Compound; Symmetry; Case; Method; Bulk modulus [GPa]
Pd2PtNiSi4; Pm; (1+1) SL; MACE-MPA-0 (machine-learned potential); 156
SnGe3Se2S2; Pm; (1+1) SL; PET-OMat-S (machine-learned potential); 34
CsRbSn2Br6; P4/mmm; 1 + 1 superlattice; PET-OMAD-S (machine-learned potential); 21
CdMgGe2As4; P2221; (2+2) SL; MACE-MPA-0 (machine-learned potential); 55
InCu2Sb; Pmn21; -; SevenNet-0 (machine-learned potential); 73
tungsten sulfoselenide (WSeS); P-6m2; (2+2) SL; GFN1-xTB (tight binding); 59
ordered AlAs0.5P0.5; R3m; (1+1) SL; SevenNet-0 (machine-learned potential); 83
PdPtCd4Zn2; Pmm2; 1 + 1 superlattice; PET-MAD-S 1.6 (machine-learned potential); 95
CoRu2W; P-6m2; -; MACE-MPA-0 (machine-learned potential); 300
MoWO6; P21/m; 2 + 2 superlattice; SevenNet-0 (machine-learned potential); 156
Rh2SiGe; P21/c; 2 + 2 superlattice; SevenNet-0 (machine-learned potential); 132
MoWN2; P-3m1; 1 + 1 superlattice; DFT (PBE); 364
ordered AlSb0.5As0.5; Pmn21; (2+2) SL; PET-MAD-S 1.6 (machine-learned potential); 58
In2AlScN4; P2/m; (1+1) SL; DFT (PBE); 186
SnTiSrBaO6; P4/mmm; (2+2) SL; rigid-ion Morse (force field); 159
Pd2SiGe; Pmc21; 1 + 1 superlattice; PET-OMAD-S (machine-learned potential); 147
SnBa2GeO6; P4/mmm; (1+1) SL; MACE-MPA-0 (machine-learned potential); 136
Ga3Al3Sb2As4; Pc; (2+2) SL; PET-OMAD-S (machine-learned potential); 58
NaAgSe; P4/nmm; 1 + 1 superlattice; SevenNet-l3i5 (machine-learned potential); 35
FeRuSiP; Pm; 1 + 1 superlattice; SevenNet-l3i5 (machine-learned potential); 221
ZnCd3S2TeSe; Pm; (1+1) SL; PET-MAD-S 1.6 (machine-learned potential); 51
SnSr6GeO2; Pmma; (2+2) SL; MACE-MPA-0+D3(BJ) (machine-learned potential); 51
Sc2YLaO6; P-3m1; (1+1) SL; MACE-MPA-0 (machine-learned potential); 142
ordered Ba0.5Sr0.5Cl2; Pmmn; (2+2) SL; PET-MAD-S 1.6 (machine-learned potential); 35